{"compound": "BP", "space_group": "P63/mmc", "method": "r2SCAN+rVV10", "CBM effective mass [m_0]": 0.43, "experiment": "BP (zincblende, F-43m): electron mass 0.67 m_e (300 K)"}
{"compound": "As2B3InN2", "space_group": "Pmm2", "method": "rev-vdW-DF2", "remark": "doubtful: the gap is so narrow that the bands may be inverted", "CBM effective mass [m_0]": 0.08}